First-principles data

1. monoclinic ordered KI1.5Br0.5 [C2/m]: r²SCAN (remark: doubtful) orientationally averaged effective hole mass (harmonic average) 3.676 mₑ
2. FeCo2Ga [Fm-3m], Pd substituting for Co, 1 in 16: r²SCAN lattice parameter a 5.706 Å, mean dopant-site bond length (CN = 8) 2.543 Å, change in average atomic volume 1.839 %
3. zincblende MgSe, Te_Se, 1-in-27 replacement: DD-r2SCANH calculated largest E_g near the Fermi energy 4.408 eV, calculated HOMO-LUMO energy gap ΔE_HL 4.408 eV; vs experiment: undoped MgSe (zinc blende, F-43m): band gap 4.05 eV (300 K)
4. hexagonal Ca3ZnAl3Ge2 [P-62m], neutral Al_Ge, 27-atom cell, μ_i = μ_i(pure element): GGA-PBEsol energy of formation 1.1 eV
5. monoclinic Co3PtPd2 [C2/m]: MACE-MPA-0 (machine-learned potential) bulk modulus 202 GPa
6. GdNbO4 [P2/c], (010) surface, 10.9 Å film: GGA-PBEsol valence band maximum below the vacuum level 7.0 eV
7. (110)-oriented cubic SrGeF6 surface [Fm-3m], thickness t = 14.9 Å: r²SCAN γ_surf 0.6 J/m2
8. tetragonal Ca2Pt3AgGe4 [P-4m2], neutral Pt_Ge (site 1 of 3), 30-atom cell, μ_i = μ_i(pure element): GGA-PBEsol energy of formation 0.7 eV
9. (110)-oriented tetragonal CoPt2 surface [I4/mmm], thickness t = 7.6 Å: HSE06 vacuum work function 4.9 eV
10. tetragonal Sr5Si2As [I4/mcm], neutral As_i, supercell of 32 atoms: MS-PBEl average DOS within approximately ±0.4 eV of the Fermi level 0.249 states/eV per atom
11. SrInN [P4/nmm]: vdW-DF2 average DOS within approximately ±0.2 eV of the Fermi level 0.168 states/eV per atom
12. (110)-oriented tetragonal ordered CoGe0.2Si0.8 surface [P4/m], thickness t = 13.6 Å: BEEF-vdW vacuum work function 4.8 eV
13. KCd2Zn2As3 [R-3m], (11-20) surface, 10.5 Å film: SG4 electron affinity χ 3.6 eV
14. orthorhombic ZrTi2GeO8 [Cmm2], neutral Ti_Ge, supercell of 48 atoms: LDA calculated largest E_g near the Fermi energy 1.551 eV, calculated HOMO-LUMO energy gap ΔE_HL 1.551 eV
15. (11-20)-oriented rhombohedral MgSc2Se surface [R-3m], thickness t = 7.2 Å: LDA (remark: doubtful: it includes the strain energy of another functional's geometry) γ_surf 1.1 J/m2
16. orthorhombic Y3Cu4Si4 [Immm]: GGA-PBEsol calculated band-gap energy 0.0 eV
17. Sn2SiGeO8 [C2]: GGA-PBEsol polycrystalline shear modulus in the Voigt-Reuss-Hill approximation 12.63 GPa, VRH Young's modulus 24.95 GPa, max. Γ phonon freq. (computed cell) 990.2 cm⁻¹, ν_VRH -0.012, aggregate compressional wave velocity V_P 2.473 km s⁻¹, shear sound speed (polycrystalline) 1.759 km s⁻¹
18. rhombohedral Ti3Nb2Al2C3 [R-3m], neutral C_i, supercell of 40 atoms: GGA-PBEsol average DOS within approximately ±0.4 eV of the Fermi level 0.375 states/eV per atom
19. rhombohedral CsCrTe2 [R3m], neutral Cr_Te (site 1 of 2), supercell of 28 atoms: MS-B86bl total spin magnetic moment of the cell 29 Bohr magnetons, highest spin moment of any atom 4.130 Bohr magnetons
20. (11-20)-oriented trigonal CrWCN surface [P3m1], thickness t = 8.4 Å: MACE-MPA-0 (machine-learned potential) γ_surf 2.6 J/m2
21. InAlBP3 [P3m1], (11-20) surface, 5.6 Å film: HSE06 valence band maximum below the vacuum level 5.3 eV
22. orthorhombic VNi3 [Pmmn]: SOGGA calculated band-gap energy 0.0 eV
23. Ga3NAsSb [Imm2], (010) surface, 7.8 Å film: GGA-PBEsol γ_surf 0.4 J/m2
24. quaternary Heusler CrFeCoGa [F-43m], Mo_Cr, 1-in-8 replacement: LDA (remark: doubtful: it includes the strain energy of another functional's geometry) substitutional energy 0.0 eV